First-principles data

Calculations on LaHfNO2 (Imma) (at 2.5 GPa) with PET-OMat-S+D3(BJ) (machine-learned potential) yield an enthalpy relative to the Pmma phase of -86.50 meV per atom.